Computed values

Task: estimate the DD-r²SCAN result for Mg on Ti's site in rutile TiO2 in P42/mnm (net spin 0 μB at charge 0 and 1 μB at charge -1, in a metastable form at charge -1) (remark: the same atoms are lower as another defect; one charge is never the lowest (negative U); depends on the cell's size; such values missed their lab check).
Answer: vertical photoionization energy (electron release from charge -1) 1.32 eV

Task: estimate the HSE result for a defect pair of substitutional Se and interstitial F in Si (charge 0, spin 1/2, about Cs symmetry, nucleus: Si with 3 Si at 2.34 Å and 1 Se at 2.41 Å, 4.15 Å from the atom with the most spin) (remark: probably depends on the cell's size; sensitive to the k-mesh; the isotropic part lacks core polarization).
Answer: principal ²⁹Si hyperfine value (smallest in size) 1.74 MHz, principal ²⁹Si hyperfine value (middle in size) 1.85 MHz and principal ²⁹Si hyperfine value (largest in size) -17.5 MHz

Q: What does B2GP-PLYP-D3(BJ)//ωB97X-D3(BJ) give for the gas-phase dissociation PH(NEt2)2 → PH(NEt2) + NEt2 (remark: not checked against measurements)?
A: The bond dissociation energy at 0 K is 2.76 eV.

Q: What does HSE give for interstitial Pd in ordered Hf0.5Zr0.5O2 in P-1, No. 2 (chemically ordered alloy) (remark: a lower state may be missing; a charge may not be stable; this method missed its lab check)?
A: The highest stable charge is 3 e.

Q: What does rev-vdW-DF2 give for the formation of Al(CH3CH(CH2)CH3)3* and Cl* from Al(CH3CH(CH2)CH3)3Cl* on the NiAl(100) slab terminated by Al atoms (remark: this method puts whole depositions too far uphill)?
A: The reaction energy (each species adsorbed separately) is -0.32 eV.

Q: What does r²SCAN+rVV10 give for a gain peak (mostly the symmetric C-H stretch of CH3 bonded to N) in the infrared difference spectrum (after less before, reacting groups only, field normal to the surface, 20 cm-1 line width) of the step O-H* + HfCp(NMe2)3 → O-Hf(NMe2)3* + CpH on α-cristobalite SiO2(101) with 4.9 single silanols per nm² (1.6 nm² cell) (remark: such values missed their lab check in r2SCAN+rVV10; the product may have lower forms)?
A: The harmonic wavenumber is 2933 cm-1.

Q: What does ωB97M-V/C-PCM//B3LYP-D4 give for the aqueous oxidation of the Si-Si bond of Si(OH)3-SiH2BH3⁻ (a cluster model of boron-doped silicon) by H2O2 (3 additional explicit water molecules, 1 M etchant, single-step oxidation) (remark: this method missed its lab check; the change with temperature is unreliable; another saddle is lower in this method)?
A: The log10 of the Eyring rate per bond in s⁻¹ (80 °C, 1 mol/L of etchant) is -8.3.

Q: What does RPBE on r²SCAN+rVV10 geometries give for lone Cd adatom on a suspended h-BN sheet, one layer thick, with a tetravacancy of one N and its three neighbours, its 6 edge atoms replaced by O (remark: the same calculation in r2SCAN+rVV10 missed its lab check)?
A: The binding energy (at its deepest site, against the free atom, positive if bound) is -0.19 eV, the energy relative to the free atom (at the transition state for passing through) is 2.58 eV, the energy relative to an adatom on the pristine sheet (at its deepest site) is 0.07 eV and the energy relative to an adatom on the pristine sheet (at the transition state for passing through) is 2.46 eV.

Task: estimate the GGA-PBEsol result for a 3-atom Zn cluster on the bare RuO2(110) surface (energetically preferred 3D or upright adsorption geometry) (remark: the slab's magnetism may be an artefact; the heaped form may be barely stable, or a saddle).
Answer: shortest Zn-Zn distance within the cluster 2.37 Å, shortest distance to a surface O atom 1.91 Å, net Bader charge on the cluster 1.03 e, net Hirshfeld spin moment on the cluster 0.0 μB and adhesion energy against the free cluster frozen in this shape (positive if bound) 2.00 eV

Q: What does harmonic transition-state theory on RPBE//rev-vdW-DF2 give for the reaction Ir(acac)(CO)2* → Ir(CH3C(O)CC(CH3)O)(CO)2* + H* on Ir(211) precovered with 5.5 H per nm² (1.82 nm² cell, acac: acetylacetonate) (remark: an adsorbed state may be short-lived; the barrier may be far too high, as the path may not begin at the reactant's lowest pose; may be too fast, as any rise to the separated fragments isn't counted)?
A: The log10 of the forward rate constant in s⁻¹ (200 °C) is 8.3, the log10 of the forward rate constant in s⁻¹ (300 °C) is 9.2 and the log10 of the forward rate constant in s⁻¹ (400 °C) is 9.9.

Task: estimate the r²SCAN+rVV10 result for a Cl atom (in C10H10ClHf; bonded to Hf; accepting an H bond from O) of reacted HfCp2Cl2 (split into C10H10ClHf (on O) and Cl (on Zr)) on hydroxylated m-ZrO2(-111) slab with 4.5 bridge-bonded OH per nm² of surface (adsorption density 0.75 nm⁻²) (remark: other products may be lower).
Answer: bond length Cl-Hf 2.43 Å, hydrogen-bond length from H to its acceptor (accepted from O) 2.31 Å and height above the adsorbate-free surface's top heavy atom 2.1 Å

Q: What does r²SCAN+rVV10//rev-vdW-DF2 give for the reaction Al(C2H5)(EtCp)* → Al(EtCp)* + C2H5* on Al-terminated Ni2Al3(10-11) (remark: the same calculation in rev-vdW-DF2 missed its lab check; an adsorbate's ring lies on the surface, and has nearly left its metal; the barrier may be too low, as DFT didn't follow the whole path; the barrier may be far too high, as the path may not begin at the reactant's lowest pose)?
A: The activation barrier from the adsorbed reactant is 0.59 eV.